compound  case  functional  remark  result
β-Si3N4(0001) with 6.0 NH2 and 6.0 NH per nm²  etch step (*N)2(*NH)Sn(NH2) + HF(g) + H2O(g) → (*N)2(*NH)SnF + H2O(g) + NH3(g) (HF replacing NH2, with H2O as the proton's relay; Sn in place of the reacting Si atom), 1.50 nm² cell  transition-state theory on HSE06-D3(BJ)//r²SCAN+rVV10 with a CCSD(T) cluster correction  r2SCAN+rVV10 missed its lab check on barriers; a proton is already shared or passed in the adsorbed state; the products lie above the transition state  base-10 logarithm of the first-order rate constant in s⁻¹ for reaction of the adsorbed reactant at 25 °C 5.3; base-10 logarithm of the first-order rate constant in s⁻¹ for reaction of the adsorbed reactant at 250 °C 8.4; base-10 logarithm of the first-order rate constant in s⁻¹ for reaction of the adsorbed reactant at 600 °C 10.0
amorphous SiO2 with 4.1 OH per nm²  reaction O-H* + O-Ga(OH)2* → (O)2Ga(OH)* + H2O (condensation; following O-H* + GaMe3 → O-GaMe2* + CH4 and then O-GaMe2* + H2O → O-GaMe(OH)* + CH4 and then O-GaMe(OH)* + H2O → O-Ga(OH)2* + CH4; the grafted Ga is bonded to one O and one OH of the surface), 1.45 nm² cell  transition-state theory on HSE06-D3(BJ)//r²SCAN+rVV10 with a ωB97M-V cluster correction  not checked against measurements; one patch of a glass that a learned potential made; the products lie above the transition state  log₁₀(k/s⁻¹) for barrier crossing at 100 °C 6.7; log₁₀(k/s⁻¹) for barrier crossing at 200 °C 7.9; log₁₀(k/s⁻¹) for barrier crossing at 300 °C 8.7; log₁₀(k/s⁻¹) for barrier crossing at 400 °C 9.3
F-terminated α-Al2O3(0001) (10.2 F/nm²)  ligand transfer F* + AlCl(CH3)2 → CH3* + AlFCl(CH3), which hands CH3 to a top Al atom (originally bonded to 2 O and 2 F; already with 2 CH3 in place of as many F), periodic surface cell, 1.37 nm² in area  transition-state theory on ωB97M-V//r²SCAN+rVV10  r2SCAN+rVV10 missed its lab check on barriers; a lower path may exist; the barrier may be largely the molecule's release from another site; the products lie above the transition state; the starting surface has a lower form  log10 of the first-order rate constant in s⁻¹ for reaction of the adsorbed reactant at 150 °C -20.4; log10 of the first-order rate constant in s⁻¹ for reaction of the adsorbed reactant at 250 °C -14.3; log10 of the first-order rate constant in s⁻¹ for reaction of the adsorbed reactant at 350 °C -10.1
clean Ge(111)-2×2 adatom surface  reaction GaCl3(g) → GaCl2* + Cl* (dissociative adsorption; GaCl2 goes to the Ge rest atom and Cl to the Ge adatom) at an adatom and the nearest rest atom (bare Ge and bare Ge), slab model with a 1.66 nm² lateral cell  transition-state theory on RPBE//r²SCAN+rVV10  r2SCAN+rVV10 missed its lab check on barriers  log₁₀ of the first-order rate constant for reaction from the adsorbed state, in s⁻¹, at 300 °C 10.8; log₁₀ of the first-order rate constant for reaction from the adsorbed state, in s⁻¹, at 400 °C 11.0; log₁₀ of the first-order rate constant for reaction from the adsorbed state, in s⁻¹, at 500 °C 11.2
otherwise clean pseudomorphic Si0.5Ge0.5(001)-2×1 on Si (−2.0% in-plane strain)  reaction AsH* → As* + H* (decomposition of an adsorbed fragment; the group's H moves to a surface Si atom that is two bonds from its site) bridging the two atoms of one dimer (Si and Si), slab model with a 2.36 nm² lateral cell  transition-state theory on RPBE//r²SCAN+rVV10  r2SCAN+rVV10 missed its lab check on barriers; one random arrangement of the alloy  log10 of the rate constant in s⁻¹ at 400 °C 9.0; log10 of the rate constant in s⁻¹ at 600 °C 9.9; log10 of the rate constant in s⁻¹ at 800 °C 10.4; log10 of the rate constant in s⁻¹ at 1000 °C 10.8
otherwise passivated Si(001)-(2×1):Cl surface  reaction GeH3SiH3(g) → GeH3* + SiH3* (dissociative adsorption) at the two atoms of one dimer (bare Si and bare Si), simulation box cross-sectional area: 2.36 nm2  transition-state theory on r²SCAN+rVV10  this method missed its lab check on barriers; a lower path may exist  log10 of the first-order rate constant in s⁻¹ for barrier crossing from the adsorbed state at 800 °C 8.6; log10 of the first-order rate constant in s⁻¹ for barrier crossing from the adsorbed state at 1000 °C 9.2
otherwise H-covered InN(0001)  reaction C2H5* + H* → C2H6(g) (recombinative desorption) at two neighbouring top atoms (In-C2H5 and In-H), H on three top atoms in four, 1.30 nm² cell  transition-state theory on r²SCAN+rVV10  this method missed its lab check on barriers  log10 of the rate constant in s⁻¹ at 400 °C 0.4; log10 of the rate constant in s⁻¹ at 550 °C 2.8; log10 of the rate constant in s⁻¹ at 700 °C 4.4